Calculated properties

AlSe (aluminum monoselenide) (C2/m), isolated sheet, 3 layers / HSE06@PBE / ionization energy: 5.3 eV